Calculated properties

Calculations on NbAsSe [Immm] with r²SCAN yield a lattice constant a of 3.634 Å, a b-axis length of 5.106 Å, a lattice parameter c of 12.31 Å, a crystallographic density Dx of 7.177 g/cm³, an average distance from each atom to its closest neighbor of 2.644 Å and an average distance d_avg from Nb to the 9 nearest atoms of 2.753 Å. Calculations on orthorhombic ordered Zr0.4Ti0.6N(010) surface [Immm, orthorhombic] (4.4-Å-thick slab) with r²SCAN yield a surface energy γ of 1.49 J/m2. Calculations on V_{Si}⁰ (6-fold site) in monoclinic OSi10Sr10 [C2/m, monoclinic] (supercell of 42 atoms) with vdW-DF3-opt2 yield an electronic density of states near the Fermi level (within about 0.4 eV) of 0.343 states/eV per atom. Calculations on Mg substituting for Zr in AlB2-type ZrB2 [P6/mmm] (1 in 8) with GGA-PBEsol yield a substitutional energy of 3.32 eV. Calculations on Pt substituting for Ir in Rb3IrO4 [I4/mmm] (1 in 4) with GGA-PBEsol (remark: doubtful: the cells may be in different spin or electronic states, so their differences needn't come from the stated change) yield a total spin moment per cell of 3 μ_B. Calculations on V_{Si}⁰ (site 13 of 14) in monoclinic ordered Sn0.0625Ge0.0625Si0.875 [Cm, monoclinic] (supercell of 48 atoms) with optB88-vdW yield a theoretical E_LUMO − E_HOMO of 0.000 eV. With GGA-PBEsol, we obtain for the (010) surface of Sc6Sb5Se [C2/m] (18.3 Å film) an electronic density of states near the Fermi level (within about 0.2 eV) of 0.402 states/eV per atom. With r²SCAN, we obtain for Al_{P}⁰ (next to 1 Al and 3 In) in monoclinic Al5In2P3Sb4 [Cm, monoclinic] (supercell of 42 atoms) (remark: doubtful: the moment doesn't fit the electron count, so bands are partly filled on this k-mesh) a total spin moment per cell of 0.889 μ_B and a max. atomic spin moment ms of 0.146 μ_B. Calculations on tetragonal Ge2N4Si [I-42d, tetragonal] with LDA yield a theoretical width of the largest electronic gap close to EF of 2.671 eV and a theoretical E_LUMO − E_HOMO of 2.671 eV. With HSE, we obtain for rhombohedral ordered In0.2Ga0.8P(11-20) surface [R3m, rhombohedral] (3.9-Å-thick slab) a VBM depth below vacuum of 5.98 eV. Calculations on Bi substituting for As (site 1 of 2) in Y8SiAs4S3 [R-3m] (1 in 8) with HISS yield an electronic density of states near the Fermi level (within about 0.4 eV) of 0.195 states/eV per atom. With HSE, we obtain for KNaMg2Bi2 [P4mm] a theoretical E_gap of 0.75 eV.